Calculated properties

AgBa2O3 [No. 71] by LDA → lowest optical phonon frequency at Γ (imaginary shown as negative) 91.85 1/cm
orthorhombic nickel monosilicide [No. 62] by GFN1-xTB (tight binding) (remark: doubtful: it relaxed to a cell whose proportions differ from the given one's by over 8%) → lowest optical phonon frequency at Γ (imaginary shown as negative) 74.46 1/cm
I3F [No. 36] by PBEsol+D3 → lowest optical phonon frequency at Γ (imaginary shown as negative) 12.23 1/cm
Ga2In3N5 [No. 160] by PBEsol → lowest optical phonon frequency at Γ (imaginary shown as negative) 54.29 1/cm
YRbS2 [No. 166], 0.5 GPa by PBEsol → lowest optical phonon frequency at Γ (imaginary shown as negative) 80.22 1/cm, orientation-averaged phonon thermal conductivity at 300 K 4.479 W m-1 K-1, phonon thermal conductivity κph in the plane normal to c at 300 K 5.044 W m-1 K-1, c-axis phonon thermal conductivity κph at T = 300 K 3.349 W m-1 K-1, Tr(κL)/3 at 300 K with zero isotopic mass variance 4.526 W m-1 K-1
Al3NP2 [No. 115], uniaxial [001] strain of -1.5% by PBEsol → lowest optical phonon frequency at Γ (imaginary shown as negative) 91.33 1/cm, orientation-averaged phonon thermal conductivity at 300 K 25.86 W m-1 K-1, phonon thermal conductivity κph in the plane normal to c at 300 K 30.44 W m-1 K-1, c-axis phonon thermal conductivity κph at T = 300 K 16.69 W m-1 K-1, Tr(κL)/3 at 300 K with zero isotopic mass variance 25.86 W m-1 K-1
Al2CaTe4 [No. 125], (001) biaxial strain, ε∥ = +1%, ε⊥ = 0 by PBEsol → lowest optical phonon frequency at Γ (imaginary shown as negative) 47.74 1/cm
Ga2AsSb [P3m1], at 6 GPa by PET-OMAD-S (machine-learned potential) → lowest optical phonon frequency at Γ (imaginary shown as negative) 26.49 1/cm
Zn2AuHf [No. 216] by r2SCAN → lowest optical phonon frequency at Γ (imaginary shown as negative) 112.7 1/cm
In4Ga3AlSb8 [P-4m2] by r2SCAN → lowest optical phonon frequency at Γ (imaginary shown as negative) 28.69 1/cm, orientation-averaged phonon thermal conductivity at 300 K 12.99 W m-1 K-1, phonon thermal conductivity κph in the plane normal to c at 300 K 14.48 W m-1 K-1, c-axis phonon thermal conductivity κph at T = 300 K 9.992 W m-1 K-1, Tr(κL)/3 at 300 K with zero isotopic mass variance 13.11 W m-1 K-1
Mg2H2O3 [No. 164], uniaxial [11-20] strain of -3% by vdW-DF-cx → lowest optical phonon frequency at Γ (imaginary shown as negative) 160.3 1/cm
AgInCl4 [I-4], at 3 GPa by PBEsol → lowest optical phonon frequency at Γ (imaginary shown as negative) 34.80 1/cm, relative permittivity εr (electronic contribution, averaged over directions) 3.796, long-wavelength index of refraction (isotropic average) 1.948